r²SCAN on HSE06 geometries run on bixbyite In2O3 in Ia-3, P on O's site, charge +2, spin 1/2, about C1 symmetry, nucleus: O with 1 P at 1.61 Å and 2 In at 2.25 to 2.26 Å, 1.61 Å from the atom with the most spin (remark: this charge is never the stable one; in a test radical the isotropic part was over 25% off the all-electron value) finished: ¹⁷O Fermi contact term = -18.9 MHz, anisotropic ¹⁷O hyperfine coupling constant b (A∥ = a + 2b) = -17.8 MHz